When Pb4CdSTe4 in R-3m (+3% uniaxial strain along [1-100]) is calculated with MACE-MPA-0 (machine-learned potential), the strain energy is 3.243 meV/atom and the uniaxial tensile stress (negative in compression) is 1.022 GPa. We ran r2SCAN meta-GGA on AcBr2I in Cmcm, #63 (+2% [010] uniaxial strain) and found that its a is 4.714 Å, its unit-cell parameter b is 12.57 Å, its c-axis length is 9.531 Å, its calculated density is 6.043 g/cc, its ⟨d_NN⟩ is 3.238 Å and its smallest first-neighbour distance of bromine is 3.184 Å. When lithiowodginite (LiTa3O8) is calculated with TPSSh, the theoretical E_gap is 4.41 eV. When Sn6SiO8 in F-43m, #216 is calculated with SCAN (remark: doubtful: it includes the strain energy of another functional's geometry), the enthalpy of formation is -1.69 eV atom⁻¹.